CuAs2 (P21/c): calculated and measured properties

Density
- calculated, HSE06: 6.01 g/cm³
- calculated, r2SCAN: 6.08 g/cm³
- lab: 5.97 g/cm³ (paxite, calculated from X-ray cell)